{"compound": "α-cristobalite SiO2(101) slab terminated with NH2 at 4.9 groups/nm²", "system": "reaction N-H* + MoCl5 → N-MoCl4* + HCl, surface cell area 1.63 nm², p = 10 Pa", "method": "transition-state theory on r²SCAN+rVV10", "remark": "not checked against measurements; the adsorbed by-product has given its proton to another atom; the slab has a lower form; the surface is metastable, as it has a lower form", "Arrhenius activation energy of desorption of the gaseous product (250 °C) [eV]": 0.76, "log10 of the prefactor of desorption of the gaseous product in s⁻¹ (250 °C)": 16.6, "log10 of the rate constant of desorption of the gaseous product in s⁻¹ (250 °C)": 9.3}